Simulation summary

- a-HfO₂ (6.7 OH/nm²), surface Hf atom (bonded to 6 O, and to C of the adsorbate; 3.2 Å below the adsorbate-free surface's top heavy atom) beside intact adsorbed 1,3-dimethylimidazol-2-ylidene, surface coverage 0.84 nm⁻²: HSE06 ΔSCF on r2SCAN+rVV10 geometries (remark: its lab check passed, but had no case like this; one small patch, and a learned potential made the glass; less sure for a transition metal in a compound) Hf 4f7/2 BE shift from the substrate signal 0.15 eV
- Li/Hf co-substituted wurtzite AlN with cation-site fractions of 8.33% Li and 16.7% Hf, zero stress, one Al₃₆Hf₈Li₄N₄₈ special quasirandom structure (SQS): r2SCAN+rVV10 mass density ρ 4.821 g/cm^3, effective polar phonon frequency for E ⊥ c 604 1/cm, effective IR-active phonon frequency for E ∥ c 521 1/cm
- dissociative electron attachment to gas-phase Co(CO)₂(NO)(NH₃) producing Co(CO)₂(NO)⁻ and NH₃: PBE0-D3(BJ)//ωB97X-D3(BJ) (remark: not checked against measurements) Eth (thermochemical, 0 K) -0.80 eV
- gas-phase reaction SnBr2 → SnBr + Br: a collision-limit estimate on ωB97M(2)//PBE0-D3(BJ) (remark: not checked against measurements; spin-orbit coupling is treated only roughly) upper-limit estimate of log10(k∞ / s⁻¹) at T = 200 °C -19.9, upper-limit estimate of log10(k∞ / s⁻¹) at T = 300 °C -13.7, upper-limit estimate of log10(k∞ / s⁻¹) at T = 400 °C -9.3
- amorphous InZnO_x (In/Zn = 1/5), O atom (bonded to 1 In and 3 Zn; 3.69 Å from the defect) at interstitial H (charge +1; as a hydroxyl; nearest metals Zn at 2.3 Å, Zn at 2.4 Å, Zn at 2.4 Å, Zn at 2.5 Å and Zn at 2.9 Å): r²SCAN (remark: such values missed their lab check; a learned potential made the glass; includes a lasting rearrangement of the glass) oxygen-17 quadrupolar coupling C_Q 2.85 MHz, η (EFG) 0.58
- Ir(111) with a quarter monolayer of O adsorbed at fcc hollows in a (2×2) pattern, O atom (bonded to H and C, and to Ir of the surface; donating an H bond to O) of intact adsorbed MeOH, surface coverage 0.98 nm⁻²: RPBE ΔSCF on r2SCAN+rVV10 geometries (remark: not checked against measurements) core-level O 1s binding-energy shift (relative to O bonded to H and C in gaseous MeOH, after adding the adsorbate-free surface's work function) -0.57 eV
- hydrogenated amorphous silicon nitride (SiN:H) with 20% H (modelled as Si44N62H26), reaction Si-N + H2S → Si-SH + H-N of one molecule with one Si-N bond, at one 1.77 Å bond picked as typical, with the attacked Si bonded to 1 H and 3 N, and the leaving N to 3 Si at angles of 106° and 126° to the bond, at the transition state: r2SCAN+rVV10 (remark: the glass is a bond-switching model; other bonds change too; the highest of 2 saddles; a higher saddle may lie on the way) interatomic distance from the attacked Si center to the leaving-group N 2.06 Å, interatomic distance from the attacked Si center to the S of the reacting molecule 3.31 Å, S(molecule)–H(transferred) distance 1.89 Å, d(N_leaving–H_transferred) 1.12 Å
- amorphous In-Ga-Zn-O (In:Ga:Zn = 2:1:3), In atom (bonded to 5 O; 3.52 Å from the defect) at an O vacancy (charge +2; the missing O was bonded to 2 In and 2 Zn; nearest metals Zn at 2.5 Å, Zn at 2.5 Å, In at 2.5 Å, In at 3.0 Å and Zn at 3.1 Å): r²SCAN (remark: not checked against measurements; a learned potential made the glass; without the cell's charged background, about 0.2 eV higher per unit of positive charge; with the core hole its sign may differ) ΔEB(In 1s, initial state) with respect to the pristine-film In average 0.32 eV, change in the atom's initial-state In 1s binding energy on introducing the defect 0.25 eV